1. orthorhombic BLiS₃Sr(010) (Pnma), top layer half a layer of Li, then S, from the bulk band edges: r2SCAN meta-GGA electron affinity 2.84 eV
2. BaZnCl4 (Pbcn), (010) surface, ending in 2 Cl over Zn, from the bulk band edges: HSE06 hybrid DFT electron affinity 2.25 eV
3. 1212-type Ba₂Cu₂O₇PrTl(100), top layer Tl₀.₅O (out of TlCu₂O₄), then Ba₂PrO₃, from the bulk band edges: r2SCAN meta-GGA (remark: 4f levels left out) electron affinity 3.92 eV
4. tetragonal GaInMgTe₄(110) (I-4), top layer half a layer of MgGa, then Te, from the bulk band edges: r²SCAN+rVV10 electron affinity 3.93 eV
5. Y2O2(CN2) (P-3m1), (10-10) surface, ending in half a plane of CN2 over YO, from the bulk band edges: HSE06 hybrid DFT electron affinity 1.33 eV
6. Bi3Mn2Sb3O14 (R-3m), (11-20) surface, ending in half a plane of Bi2Sb2 over 2 O, from the bulk band edges: HSE06 hybrid DFT electron affinity 2.62 eV
7. tetragonal CrO₆TaTi(100) (P4₂nm), top layer 3 O, then CrTiTa, from the bulk band edges: HSE06 hybrid DFT electron affinity 4.95 eV
8. chalcopyrite MgSb₂Sn(101), top layer half a layer of Sb, then Mg, Sb and Sn, from the bulk band edges: HSE06 hybrid DFT electron affinity 3.60 eV
9. CuAu-ordered GaAs₀.₅P₀.₅(112), top layer Ga₂AsP, then Ga₂AsP, from the bulk band edges: HSE06 hybrid DFT electron affinity 3.59 eV
10. tetragonal AgCuIn₂S₄(001) (I-42m), top layer half a layer of AgCu, then 2 S, from the bulk band edges: HSE06 hybrid DFT electron affinity 4.54 eV
11. tetragonal As₄Cd₂GeSi(110) (I-4), top layer As, then CdSi, from the bulk band edges: r²SCAN+rVV10 electron affinity 4.47 eV
12. marcasite-type ruthenium ditelluride(101), top layer Te, then Ru, from the bulk band edges: HSE06 hybrid DFT electron affinity 3.79 eV
13. monoclinic CsF₄V(010) (P2/c), top layer Cs, then Cs and 4 F, from the bulk band edges: r²SCAN+U electron affinity 1.72 eV
14. usovite (Al₂Ba₂CaF₁₄Mg), (310)-oriented surface, top layer half a layer of F, then 3 F, half a layer of F and 2 F, from the bulk band edges: HSE06 hybrid DFT electron affinity 0.68 eV
15. hexagonal MnNa₆Te₄(10-10) (P6₃mc), top layer Na, then 2 Na, from the bulk band edges: r²SCAN+rVV10 electron affinity 1.52 eV
16. orthorhombic AlBa₂LaTe₅(010) (Cmc2₁), top layer LaTe, then Te, from the bulk band edges: r²SCAN+rVV10 electron affinity 3.73 eV
17. monoclinic BiO₉Ta₃(001) (P2₁/m), top layer 2 O, then Bi, from the bulk band edges: HSE06 hybrid DFT electron affinity 3.19 eV
18. orthorhombic MgNb₂O₄(011) (Pbcm), top layer Nb, then 2 O, from the bulk band edges: HSE06 hybrid DFT electron affinity 1.57 eV
19. monoclinic Ag₂O₄SiZn(011) (Pc), top layer half a layer of Ag, then Ag and O, from the bulk band edges: r2SCAN meta-GGA electron affinity 4.49 eV
20. triclinic O₅STe(001) (P-1), top layer O (out of SO), then O, O, S (out of SO) and O, from the bulk band edges: HSE06 hybrid DFT electron affinity 4.71 eV
21. orthorhombic K₂HgCl₄·H₂O(010) (Pbam), top layer KCl₂, then K, from the bulk band edges: r2SCAN meta-GGA electron affinity 3.03 eV
22. cubic ordered Mg₀.₇₅Cd₀.₂₅Se(110) (P-43m), top layer MgCdSe₂, then Mg₂Se₂, from the bulk band edges: r²SCAN+rVV10 electron affinity 3.95 eV
23. trigonal BaF₆Mn₂(11-20) (P-31m), top layer 2 F, then F, from the bulk band edges: HSE06 hybrid DFT electron affinity 1.74 eV
24. cubic strontium tin oxide(100), top layer SnO₂, then SrO, from the bulk band edges: HSE06 hybrid DFT electron affinity 2.89 eV